[transition-state theory on HSE06-D3(BJ)//r2SCAN+rVV10] amorphous SiO2 surface bearing 4.1 OH groups per nm², reaction O-H* + Hf(OtBu)4 → O-Hf(OtBu)3* + tBuOH (Hf(OtBu)4 = tetrakis(tert-butoxo)hafnium) at a full inhibitor layer of bis(dimethylamino)dimethylsilane (bound by SiMe2(NMe2)2 + H* → SiC4H12N* + C2H7N; 2.1 per nm²), less one molecule per cell,, 1.45 nm² supercell, gas pressure 10 Pa (remark: not checked against measurements; crowded by its periodic images; one patch of a glass that a learned potential made; the reference layer relaxed to a lower form; the slab has a lower form; with estimated vibrations): log10 of the net rate per site in s⁻¹, ignoring competing reactions (150 °C) = -0.1, log10 of the net rate per site in s⁻¹, ignoring competing reactions (250 °C) = -1.1, log10 of the net rate per site in s⁻¹, ignoring competing reactions (350 °C) = -1.8